Simulation summary

According to PET-MAD-S 1.6 (machine-learned potential), a neutral Au vacancy in Li2AgAuO2 (space group Fmmm) (36-atom cell, from the pure elements) has a formation energy of 0.8 eV.